Computed values

When CuGe4Se5 [Immm] is calculated with PBEsol, the enthalpy of formation is -0.2 eV atom⁻¹.
When SnSc2Se2Te2 [Imm2] is calculated with PBEsol, the enthalpy of formation is -1.0 eV atom⁻¹.
When Ti2SnSSe5 [Cm] is calculated with r2SCAN+D3(BJ), the enthalpy of formation is -1.0 eV atom⁻¹.
When LaOsSbO6 [P312] is calculated with optPBE-vdW, the enthalpy of formation is -2.0 eV atom⁻¹.